Calculated properties

crystal  symmetry  case  theory  result  expt.
Cu<sub>2</sub>GaPSe<sub>4</sub>  I-42m, #121  -  r2SCAN  density 5.018 g/cm³; mean distance to the nearest neighbour 2.424 Å; lattice constant a 5.670 Å; lattice constant c 11.19 Å; mean distance from the P site to its 4 nearest neighbours 2.547 Å  -
BaGa<sub>2</sub>In<sub>2</sub>Mg<sub>4</sub>Sr  Amm2, #38  -  r2SCAN  density 4.260 g/cm³; mean distance to the nearest neighbour 2.924 Å; lattice constant a 6.676 Å; lattice constant b 6.654 Å; lattice constant c 12.13 Å; mean distance from Ba to its 16 nearest neighbours 3.723 Å  -
CGe<sub>3</sub>Si<sub>2</sub>SnZr  Cm, #8  -  r2SCAN  density 5.086 g/cm³; mean distance to the nearest neighbour 2.235 Å; lattice constant a 13.58 Å; lattice constant b 3.872 Å; lattice constant c 6.218 Å; β of the conventional cell 97.78 °  -
SrZn<sub>2</sub>Pd<sub>3</sub> intermetallic  P6/mmm, #191  -  r2SCAN  density 8.157 g/cm³; mean distance to the nearest neighbour 2.681 Å; lattice constant a 5.652 Å; lattice constant c 3.955 Å; mean distance from Zn to its 6 nearest neighbours 2.564 Å; mean distance from Pd to its 6 nearest neighbours 2.651 Å  -
Al4BNAs4  R3m  -  r2SCAN  density 3.919 g/cm³; mean distance to the nearest neighbour 2.180 Å; lattice constant a 3.710 Å; lattice constant c 46.10 Å; mean distance from the As site to its first shell of neighbours 2.328 Å  -
magnesium cadmium zinc telluride (MgCdZnTe<sub>3</sub>)  Cm, #8  -  r2SCAN  density 4.990 g/cm³; mean distance to the nearest neighbour 2.708 Å; lattice constant a 14.96 Å; lattice constant b 4.496 Å; lattice constant c 6.399 Å; β of the conventional cell 115.3 °  -
strontium yttrium oxide (Sr<sub>3</sub>YO)  Pm-3m, #221  -  r2SCAN  density 3.793 g/cm³; mean distance to the nearest neighbour 2.945 Å; lattice constant a 5.440 Å; mean distance from the Y site to its 12 nearest neighbours 3.847 Å  -
potassium calcium indium iodide (KCa<sub>2</sub>InI<sub>6</sub>)  R3, #146  -  r2SCAN  density 3.764 g/cm³; mean distance to the nearest neighbour 3.200 Å; lattice constant a 8.445 Å; lattice constant c 21.33 Å; mean distance from the I site to its first shell of neighbours 3.262 Å  -
Hg4ZnS3Se2  R3m  -  r2SCAN  density 7.163 g/cm³; mean distance to the nearest neighbour 2.512 Å; lattice constant a 4.181 Å; lattice constant c 51.54 Å; mean distance from the Hg site to its 4 nearest neighbours 2.592 Å  -
SrPdBr6  R-3  -  r2SCAN  density 4.546 g/cm³; mean distance to the nearest neighbour 2.571 Å; lattice constant a 6.710 Å; lattice constant c 18.93 Å; mean distance from the Br site to its first shell of neighbours 2.492 Å  -
sodium actinium lutetium telluride (Na<sub>2</sub>AcLuTe<sub>4</sub>)  P2/m, #10  -  HSE06  density 5.846 g/cm³; mean distance to the nearest neighbour 3.164 Å; lattice constant a 7.921 Å; lattice constant b 4.556 Å; lattice constant c 7.990 Å; β of the conventional cell 109.2 °  -
CrSn4  Im-3m  -  r2SCAN  density 6.829 g/cm³; mean distance to the nearest neighbour 2.750 Å; lattice constant a 6.351 Å; mean distance from the Sn site to its 2 nearest neighbours 2.750 Å  -
BN  F-43m  -1.2% uniaxial strain along [001]  r2SCAN  density 3.521 g/cm³; mean distance to the nearest neighbour 1.561 Å; shortest distance from B to its first shell of neighbours 1.561 Å; longest distance from B to its first shell of neighbours 1.561 Å; mean transverse strain 0.222 %  unstrained BN (cubic, F-43m): density 3.47 g/cm³ (298 K)
KNaO<sub>4</sub>Sb<sub>2</sub>  C2, #5  -  r2SCAN  density 4.212 g/cm³; mean distance to the nearest neighbour 2.100 Å; lattice constant a 7.533 Å; lattice constant b 8.780 Å; lattice constant c 5.526 Å; β of the conventional cell 127.1 °  -
Mg<sub>3</sub>PdGa<sub>2</sub>Al<sub>3</sub> intermetallic  P-62m, #189  -  r2SCAN  density 4.160 g/cm³; mean distance to the nearest neighbour 2.648 Å  -
CdRuPdIn intermetallic  F-43m, #216  -  r2SCAN  density 10.84 g/cm³; mean distance to the nearest neighbour 2.786 Å; lattice constant a 6.434 Å; mean distance from the Cd site to its 8 nearest neighbours 2.786 Å  -
magnesium zinc oxide (MgZnO<sub>2</sub>)  P4/nmm, #129  4 + 4 superlattice  r2SCAN  density 5.304 g/cm³; mean distance to the nearest neighbour 2.100 Å; lattice constant a 2.995 Å; lattice constant c 16.99 Å; mean distance from Mg to its 6 nearest neighbours 2.109 Å; mean distance from Zn to its 6 nearest neighbours 2.131 Å  -
barium cobalt copper oxide (Ba<sub>4</sub>CoCuO<sub>6</sub>)  C2/m, #12  -  r2SCAN  density 6.094 g/cm³; mean distance to the nearest neighbour 2.117 Å; lattice constant a 5.744 Å; lattice constant b 12.80 Å; lattice constant c 5.752 Å; β of the conventional cell 98.23 °  -
ReRu<sub>2</sub> intermetallic  P6<sub>3</sub>/mmc, #194  -  r2SCAN  density 15.46 g/cm³; mean distance to the nearest neighbour 2.656 Å; lattice constant a 2.729 Å; lattice constant c 12.93 Å; mean distance from the Re site to its 12 nearest neighbours 2.692 Å  -
CCr<sub>2</sub>N<sub>2</sub>Ti  P3m1, #156  -  r2SCAN  density 6.156 g/cm³; mean distance to the nearest neighbour 2.030 Å; lattice constant a 2.742 Å; lattice constant c 7.950 Å; mean distance from the Cr site to its 6 nearest neighbours 2.019 Å  -
zirconium titanium vanadium nitride (ZrTiVN<sub>3</sub>)  Imm2, #44  -  PBEsol  density 6.468 g/cm³; mean distance to the nearest neighbour 2.092 Å; lattice constant a 3.029 Å; lattice constant b 4.315 Å; lattice constant c 9.117 Å; mean distance from the V site to its 6 nearest neighbours 2.134 Å  -
CuHf2As3  P-4m2  -  r2SCAN  density 9.921 g/cm³; mean distance to the nearest neighbour 2.676 Å; lattice constant a 3.674 Å; lattice constant c 8.002 Å; mean distance from the As site to its first shell of neighbours 2.734 Å  -
Ni<sub>2</sub>GaAl intermetallic  Fm-3m, #225  -  r2SCAN  density 7.541 g/cm³; mean distance to the nearest neighbour 2.483 Å; lattice constant a 5.735 Å; mean distance from the Ni site to its 8 nearest neighbours 2.483 Å  -
L21 Co<sub>2</sub>MnSn  -  +1.5% biaxial strain in the (001) plane  r2SCAN  density 9.055 g/cm³; mean distance to the nearest neighbour 2.590 Å; shortest distance from Mn to its first shell of neighbours 2.590 Å; longest distance from Mn to its first shell of neighbours 2.590 Å; strain normal to the (001) plane -1.536 %  -
BeZn3SeS3  Pmm2  -  r2SCAN  density 4.171 g/cm³; mean distance to the nearest neighbour 2.238 Å; lattice constant a 3.769 Å; lattice constant b 7.504 Å; lattice constant c 5.354 Å; mean distance from S to its 4 nearest neighbours 2.298 Å  -
MgO<sub>2</sub>S<sub>6</sub>Zn<sub>7</sub>  P3m1, #156  -  r2SCAN  density 4.171 g/cm³; mean distance to the nearest neighbour 2.122 Å; lattice constant a 7.331 Å; lattice constant c 6.041 Å; mean distance from O to its 4 nearest neighbours 2.015 Å; mean distance from S to its 4 nearest neighbours 2.341 Å  -
BiCdPSi  I2<sub>1</sub>2<sub>1</sub>2<sub>1</sub>, #24  -  r2SCAN  density 5.918 g/cm³; mean distance to the nearest neighbour 2.474 Å; lattice constant a 5.875 Å; lattice constant b 6.255 Å; lattice constant c 11.62 Å; mean distance from Si to its 2 nearest neighbours 2.300 Å  -
BeCdSSe  Pmn2<sub>1</sub>, #31  -  r2SCAN  density 4.623 g/cm³; mean distance to the nearest neighbour 2.239 Å; lattice constant a 3.852 Å; lattice constant b 6.859 Å; lattice constant c 6.320 Å; mean distance from Be to its 4 nearest neighbours 2.249 Å  -
magnesium zinc sulfide (MgZnS<sub>2</sub>)  Pmc2<sub>1</sub>, #26  -  r2SCAN  density 3.031 g/cm³; mean distance to the nearest neighbour 2.363 Å; lattice constant a 3.902 Å; lattice constant b 6.790 Å; lattice constant c 6.361 Å; shortest distance from Zn to another atom 2.334 Å  -
MoRh<sub>2</sub> intermetallic  P6<sub>3</sub>/mmc, #194  -  r2SCAN  density 11.51 g/cm³; mean distance to the nearest neighbour 2.561 Å; lattice constant a 4.320 Å; lattice constant c 5.389 Å; mean distance from the Mo site to its 11 nearest neighbours 2.716 Å  -
Nb<sub>2</sub>Mn intermetallic  I4/mcm, #140  -  r2SCAN  density 8.148 g/cm³; mean distance to the nearest neighbour 2.620 Å; lattice constant a 6.201 Å; lattice constant c 5.105 Å; mean distance from the Mn site to its 10 nearest neighbours 2.634 Å  -
potassium europium bismuth sulfide (K<sub>3</sub>EuBi<sub>2</sub>S<sub>6</sub>)  C2/m, #12  -  PBEsol  density 4.593 g/cm³; mean distance to the nearest neighbour 2.905 Å; lattice constant a 7.099 Å; lattice constant b 12.30 Å; lattice constant c 7.660 Å; β of the conventional cell 108.0 °  -